Simulation summary

compound & symmetry & method & result \\
\hline
cesium magnesium iron fluoride CsMgFeF$_6$ & Imma, No. 74 & r²SCAN+U & formation energy from the elements -3.20 eV/atom \\
CuMn$_2$(PO$_4$)$_2$ & P-1, No. 2 & derived from the RPA on the spins' coupling (on r²SCAN+U's orbitals) & RPA energy of the ferromagnetic state relative to the most stable antiparallel order 11 meV per magnetic atom \\
antiperovskite Co$_3$CuN & - & r2SCAN & incompressibility 214 GPa \\
half-Heusler ZrNiPb & - & r2SCAN & magnetic moment 0.00 Bohr magnetons per atom \\
Fe2Co2Al & R-3m & r2SCAN & formation energy from the elements -0.28 eV/atom \\
yttrium hafnium nitride Y$_3$HfN$_4$ & Cmmm, No. 65 & r2SCAN & incompressibility 196 GPa \\
strontium beryllium nitride Sr$_2$BeN$_2$ & I4/mmm, No. 139 & AFQMC on cohesion (against r²SCAN) & ΔE$_{coh}$ (AFQMC − DFT) -0.14 eV/atom \\
titanium zinc silicide Ti$_4$ZnSi$_7$ & I-4m2, No. 119 & r2SCAN & incompressibility 135 GPa \\